## a-Si2N2O terminated by NH2 (1.7 nm⁻²), OH (3.4 nm⁻²) and NH (3.4 nm⁻²), surface N atom (bonded to 2 H and Si, and to C of the adsorbate; donating an H bond to N; 0.5 Å below the adsorbate-free surface's top heavy atom) beside intact adsorbed hexafluoroacetylacetone (enol), coverage 0.85 per nm²
HSE06 ΔSCF on r2SCAN+rVV10 geometries results
remark: its lab check passed, but had no case like this; one small patch, and a learned potential made the glass; the surface is metastable, as it has a lower form; at best metastable, as a reacted form is lower
binding energy Eb of the nitrogen 1s level with respect to the vacuum level of the surface without adsorbates (calibrated to one measured line): 405.86 eV
N 1s CLS relative to the substrate component: 3.60 eV

## crystalline Ge(001) with a nitrided GeO2 overlayer, N atom (bonded to 3 Ge at 1.82 to 1.92 Å; 3.7 Å from the defect's centre; 0.9 Å into the amorphous GeO2 from the interface) at a Ge dangling bond (backed by three Ge) (charge -1; 0.5 Å into the Ge from the interface) in a stack
r2SCAN ΔSCF on HSE06 geometries results
remark: atoms' shifts narrowly missed their lab check; one small model of the interface
Ge-VBM-referenced N 1s binding energy Eb with single-line calibration to experiment: 397.35 eV

## amorphous HfO2 bearing 6.7 OH groups per square nanometer, N atom (bonded to H and 2 C, and to Hf of the surface) of intact adsorbed HNEt2, coverage 0.84 per nm²
r2SCAN ΔSCF on r2SCAN+rVV10 geometries results
remark: its lab check passed, but had no case like this; one small patch, and a learned potential made the glass
binding energy Eb of the nitrogen 1s level with respect to the vacuum level of the surface without adsorbates (calibrated to one measured line): 404.31 eV

## hydroxyl-covered hexagonal La2O3(0001) bearing 10.0 OH groups per square nanometer, N atom (in C6H19N3OTa; bonded to 2 C and Ta; accepting an H bond from O; one of 2 alike) of the adsorbed product of the step O-Ta(NMe2)4* + H2O → O-Ta(NMe2)3(OH)* + HNMe2 (earlier: Ta(NMe2)5 binds at O-H and loses NMe2 as HNMe2), coverage 0.83 per nm²
r2SCAN ΔSCF on r2SCAN+rVV10 geometries results
remark: its lab check passed, but had no case like this; one of several forms of this termination; the surface is metastable, as it has a lower form; the product may have lower forms; a little less sure, as it converged slowly
binding energy Eb of the nitrogen 1s level with respect to the vacuum level of the surface without adsorbates (calibrated to one measured line): 401.37 eV

## AlN(0001), with three F for every four top Al atoms, N atom (bonded to 2 C, and to Al of the surface) of intact adsorbed pyridine, coverage 1.00 per nm²
r2SCAN ΔSCF on r2SCAN+rVV10 geometries results
remark: its lab check passed, but had no case like this; the slab has an unscreened polarization field; the slab's own field lowers the top's lines by roughly 0.55 eV against the substrate's; a bond of the surface opens
binding energy Eb of the nitrogen 1s level with respect to the vacuum level of the surface without adsorbates (calibrated to one measured line): 405.87 eV
N 1s CLS relative to the substrate component: 2.54 eV
initial-state contribution to the N 1s core-level shift relative to the substrate peak: 1.90 eV

## orthorhombic Hf0.5Zr0.5O2 between W(001) electrodes with 6.0 more O per nm², added N atom (bonded to 2 W at 1.94 to 2.08 Å and 1 Hf at 2.14 Å; 1.3 Å outside the electrode's outer plane that the polarization points away from) at N on O's site (1.3 Å outside the electrode's outer plane that the polarization points away from) in a stack
LAK ΔSCF on r2SCAN geometries results
remark: atoms' shifts narrowly missed their lab check; one small model of the interface; the stack has a lower, rebuilt form; the oxide's binding energies are probably too high
N 1s XPS peak position in binding energy (EF = 0, calibrated to one measured peak): 395.92 eV

## o-phase Hf0.5Zr0.5O2 MIM stack (TiN(111) electrodes, O excess of 5.6 atoms nm⁻²), N atom (bonded to 6 Ti at 2.06 to 2.16 Å; 3.0 Å from the defect's centre; 1.1 Å into the electrode from the electrode's outer plane that the polarization points towards) at Cl on O's site (1.5 Å into the orthorhombic Hf0.5Zr0.5O2 from the electrode's outer plane that the polarization points towards) in a stack
LAK ΔSCF on r2SCAN geometries results
remark: atoms' shifts narrowly missed their lab check; one small model of the interface; the oxide has a head-to-head domain wall
N 1s XPS peak position in binding energy (EF = 0, calibrated to one measured peak): 397.48 eV
N 1s CLS vs. the average BE in the defect-free electrode interior: 0.59 eV

## clean Rh(111), N atom (in CH3N; bonded to C, and to 3 Rh of the surface) of the adsorbed product of the step NMe2* → NMe* + CH3* (earlier: NMe2 is adsorbed alone), coverage 1.01 per nm²
RPBE ΔSCF on r2SCAN+rVV10 geometries results
remark: its lab check passed, but had no case like this; the product may have lower forms
N 1s core-level binding energy (CLBE, Fermi-level reference, aligned to one measured peak): 398.09 eV

## clean W(110), N atom (bonded to 2 H, and to 2 W of the surface) of intact adsorbed NH2, coverage 0.88 per nm²
PBEsol ΔSCF on r2SCAN+rVV10 geometries results
remark: its lab check passed, but had no case like this; at best metastable, as a reacted form is lower
N 1s core-level binding energy (CLBE, Fermi-level reference, aligned to one measured peak): 398.32 eV

## bare TiN (100) substrate, N atom (in C4H12HfN2; bonded to 2 C and Hf, and to Ti of the surface) of the adsorbed product of the step Hf(NMe2)3* → Hf(NMe2)2* + NMe2* (earlier: Hf(NMe2)4 dissociates at its bond to NMe2), coverage 0.86 per nm²
RPBE ΔSCF on r2SCAN+rVV10 geometries results
remark: its lab check passed, but had no case like this; the program warned about the relaxation's electronic state; the product may have lower forms
N 1s core-level binding energy (CLBE, Fermi-level reference, aligned to one measured peak): 398.90 eV
N 1s CLS relative to the substrate component: 1.68 eV

## TiO2(101) (anatase, clean surface), N atom (bonded to N, and to Ti of the surface) of intact adsorbed N2O, coverage 0.86 per nm²
PBEsol ΔSCF on r2SCAN+rVV10 geometries results
remark: less sure, as electrons probably drifted into a level that the hole pulls down
binding energy Eb of the nitrogen 1s level with respect to the vacuum level of the surface without adsorbates (calibrated to one measured line): 407.26 eV

## hydrogen-passivated Si0.5Ge0.5(100)-2×1 surface (one H on each dimer atom), N atom (in C6H18AlN3; bonded to 2 C and Al; one of 2 alike) of reacted Al(NMe2)3 (inserted into a surface Ge-Si bond), coverage 0.82 per nm²
r2SCAN ΔSCF on r2SCAN+rVV10 geometries results
remark: its lab check passed, but had no case like this; one random arrangement of the alloy; other products may be lower
binding energy Eb of the nitrogen 1s level with respect to the vacuum level of the surface without adsorbates (calibrated to one measured line): 402.07 eV